MnNaO6Si2 clinopyroxene, substitutional tin impurity at the manganese site (SnMn), 1 out of 4 by HSE -> cell parameter a 9.687 angstrom, b-axis lattice constant 8.827 angstrom, lattice constant c 5.369 angstrom, mean distance between the dopant and its 6 nearest neighbours 2.058 angstrom, relative variation of the volume per atom 3.353 %
FeHfIrTi (F-43m), neutral hafnium vacancy (VHf), calculated in a cell of 32 atoms by GGA-PBEsol -> electronic density of states near the Fermi level (within about 0.4 eV) 0.600 states/eV per atom, spin polarization near EF 36.69 %, net spin magnetic moment per cell 4.268 Bohr magnetons, maximum site-projected spin moment 1.145 Bohr magnetons
Br2I2Ra (P1) by GGA-PBEsol -> effective mass of electrons 0.51 mₑ
NNb2Zr (P4/nmm), (100) slab, film thickness 6.6 Å by MS0 (remark: doubtful: it includes the strain energy of another functional's geometry) -> surface formation energy 2.5 J/m^2
ordered In0.2Al0.8P (I-4), (100) slab, film thickness 4.4 Å by r²SCAN+D3(BJ)-ATM -> CBM depth below vacuum 4.8 eV
CaCu2O4 (Pmna), substitutional phosphorus impurity at the oxygen site (PO) (site 1 of 2), 1 out of 16 by r²SCAN -> net spin magnetic moment per cell 1 Bohr magnetons, maximum site-projected spin moment 0.540 Bohr magnetons
β-B2O3 (Cmc21), (010) surface, 9.2 Å film by HISS -> CBM depth below vacuum 0.5 eV
ordered MoS0.5Te0.75Se0.75 (Pm) by SCAN+rVV10 -> formation energy from the elements -0.6 eV/atom